First-principles data

the RPA on two polymorphs (on r²SCAN's orbitals) run on brannerite-type MgV2O6 (C2/m) finished: RPA energy relative to the other polymorph = -14 meV atom⁻¹
HSE06, on the structure from r²SCAN run on Gd5C2Cl9 (P2_1/c, No. 14) finished: ε_∞ = 3.79
PBEsol run on CaSc3AsSe3 (Pm-3m, No. 221) finished: enthalpy of formation = -1.69 eV/atom
Meep, on r²SCAN+rVV10 run on CdAl4Sb4S (Cm, No. 8), gap: own, wavelength: 633, pitch: 285, height: 316 finished: efficiency η of a metalens zone (λ = 633 nm) = 36.4 %